Q: What does DFT (r2SCAN) give for NbN in P63mc?
A: The total DOS at the Fermi energy is 0.274 states/eV per atom and the ⟨vF⟩ is 3.196 10⁵ m/s.